Calculated properties

the product complex of the gas-phase protolysis Ir(EtCp)(chd) + N2H4 → Ir(NH2NH)(chd) + EtCpH, singlet; EtCpH: 1-ethylcyclopentadiene, chd: 1,3-cyclohexadiene; r²SCAN-D4//ωB97X-D3(BJ) (remark: not checked against measurements); H(298 K) − ΣH(free reactants, 298 K) 55.1 kJ/mol
intermediate in the homogeneous gas-phase conversion of NbI$_{5}$ and N$_{2}$H$_{4}$ into Nb(NH$_{2}$NH)I$_{4}$ and HI via protolysis, singlet, whose only reacting bonds are the old H-N and the new Nb-N; r²SCAN-D4//ωB97X-D3(BJ) (remark: not checked against measurements); H(298 K) − ΣH(free reactants, 298 K) -82.8 kJ/mol
the reactant complex of the gas-phase ligand exchange Ru(C2H5)Cp(CO)2 + Al(CH3)3 → Ru(CH3)Cp(CO)2 + Al(C2H5)(CH3)2, singlet; PBE0-D3(BJ)//ωB97X-D3(BJ) (remark: not checked against measurements); H(298 K) − ΣH(free reactants, 298 K) -18.2 kJ/mol
prereaction complex for the ligand exchange SiHCl$_{3}$(g) + Al(C$_{2}$H$_{5}$)$_{3}$(g) → SiCl$_{3}$CH$_{2}$CH$_{3}$(g) + AlH(C$_{2}$H$_{5}$)$_{2}$(g), singlet; PBE0-D3(BJ)//ωB97X-D3(BJ) (remark: not checked against measurements); H(298 K) − ΣH(free reactants, 298 K) -24.2 kJ/mol
an intermediate of the gas-phase ligand exchange MoCp(CO)2(NO) + AlH3 → MoH(CO)2(NO) + AlH2Cp, singlet, with both the old and the new bonds; ωB97M-V//ωB97X-D3(BJ) (remark: not checked against measurements); H(298 K) − ΣH(free reactants, 298 K) -30.1 kJ/mol
an intermediate of the gas-phase ligand exchange Ru(EtCp)(dmpd) + AlH3 → RuH(EtCp) + AlH2(dmpd), singlet, with both the old and the new bonds; dmpd: 2,4-dimethylpentadienyl; ωB97M-V//ωB97X-D3(BJ) (remark: not checked against measurements); H(298 K) − ΣH(free reactants, 298 K) -118.6 kJ/mol
product-side complex on the gas-phase ligand-exchange pathway from TiI4 + Zn(C2H5)2 to Ti(C2H5)I3 + Zn(C2H5)I, singlet; PBE0-D3(BJ)//ωB97X-D3(BJ) (remark: not checked against measurements); H(298 K) − ΣH(free reactants, 298 K) -80.9 kJ/mol
prereaction complex for the ligand exchange RuOF$_{4}$(g) + AlH$_{3}$(g) → RuH(O)F$_{3}$(g) + AlH$_{2}$F(g), singlet; PW6B95-D3(BJ)//ωB97X-D3(BJ) (remark: not checked against measurements); H(298 K) − ΣH(free reactants, 298 K) -48.5 kJ/mol
prereaction complex for the ligand exchange MoOCl$_{3}$(g) + Al(CH$_{3}$)$_{3}$(g) → MoO(CH$_{3}$)Cl$_{2}$(g) + Al(CH$_{3}$)$_{2}$Cl(g), doublet; PBE0-D3(BJ)//ωB97X-D3(BJ) (remark: not checked against measurements); H(298 K) − ΣH(free reactants, 298 K) -101.5 kJ/mol
the reactant complex of the gas-phase ligand exchange MoCl4 + AlH(CH3)2 → MoHCl3 + Al(CH3)2Cl, triplet; PBE0-D3(BJ)//ωB97X-D3(BJ) (remark: not checked against measurements); H(298 K) − ΣH(free reactants, 298 K) -53.0 kJ/mol
reactant complex of the gas-phase oxidative addition Rh(acac)(CO) + HI → RhH(acac)I(CO), singlet; acac: acetylacetonate; r²SCAN-D4//ωB97X-D3(BJ) (remark: not checked against measurements); H(298 K) − ΣH(free reactants, 298 K) -96.3 kJ/mol
the product complex of the gas-phase ligand exchange NbCl5 + Al(C2H5)3 → Nb(C2H5)Cl4 + Al(C2H5)2Cl, singlet; ωB97M-V//ωB97X-D3(BJ) (remark: not checked against measurements); H(298 K) − ΣH(free reactants, 298 K) -146.7 kJ/mol